Calculated properties

Crystal; Case; Theory; Remark; Segregation energy from a substitutional site in bulk WSi2 (negative if bound) (most stable site) [eV]
Sn_W substitutional defect at the (114) symmetric [1-10]-tilt grain boundary in C11b WSi2; solute concentration at the boundary of 1 atom/0.82 nm²; RPBE; not checked against measurements; -2.32